Calculated properties

Compound; Symmetry; Method; Result
SrAg3Au; Cmcm; r²SCAN; states at Fermi level with spin-orbit coupling 0.39 per eV per atom
SnNi10P3; P-3m1, trigonal; r²SCAN; states at Fermi level with spin-orbit coupling 0.32 per eV per atom
PtRhW2; Cmmm, orthorhombic; r²SCAN; "states at Fermi level with spin-orbit coupling 0.59 per eV per atom; cohesive energy with spin-orbit coupling 6.56 eV/atom"
PtPd4Ba; Cmmm, orthorhombic; r²SCAN; states at Fermi level with spin-orbit coupling 0.86 per eV per atom
Ir3CoYb2; R-3m, rhombohedral; r²SCAN; states at Fermi level with spin-orbit coupling 2.63 per eV per atom
SnFe2TlO6; P1, triclinic; r2SCAN+U; states at Fermi level with spin-orbit coupling 0.05 per eV per atom
Ga2Nb2Hf; P4/mbm, tetragonal; r²SCAN; states at Fermi level with spin-orbit coupling 0.61 per eV per atom
Pt12PdNi6; R-3, rhombohedral; r²SCAN; states at Fermi level with spin-orbit coupling 1.16 per eV per atom
In2AuY; I4/mmm, tetragonal; r²SCAN; states at Fermi level with spin-orbit coupling 0.34 per eV per atom
Pt6PdNi2Ca3; R-3m, rhombohedral; r²SCAN; states at Fermi level with spin-orbit coupling 0.47 per eV per atom
TaZrBa2O6; Fm-3m, cubic; r²SCAN; states at Fermi level with spin-orbit coupling 0.20 per eV per atom
Mo2WTi3B4; Amm2, orthorhombic; r²SCAN; states at Fermi level with spin-orbit coupling 0.34 per eV per atom